Task: estimate the HSE06 hybrid DFT result for neutral antisite Au on the Cu sublattice (Au_Cu) in LaAuCu4 in F-43m, no. 216 (24-atom cell, chemical potentials of the pure elements) (remark: doubtful: it includes the strain energy of another functional's geometry).
Answer: E_f -0.39 eV

Task: estimate the r²SCAN+D3(BJ)-ATM result for Ta substituting for Ge in chalcopyrite ZnGeAs2 in I-42d (6.25% Ta).
Answer: net μ_spin per cell 1 μ_B and maximum local spin moment 0.511 μ_B

Q: What does HISS give for a (10-11) slab of HfTi6Sn4 in R-3m, no. 166 (9.5 Å thin film)?
A: The work function Φ is 3.85 eV.

Q: What does HSE06 hybrid DFT give for a neutral Zn-site vacancy (V_Zn) (site 2 of 4) in MgCdZn4S6 in P3m1, no. 156 (36-atom supercell) (remark: doubtful: the moment doesn't fit the electron count, so bands are partly filled on this k-mesh)?
A: The calculated widest band gap in the vicinity of the Fermi level is 2.365 eV, the calculated energy gap between occupied and unoccupied states is 0.000 eV, the net μ_spin per cell is 1 μ_B and the maximum local spin moment is 0.301 μ_B.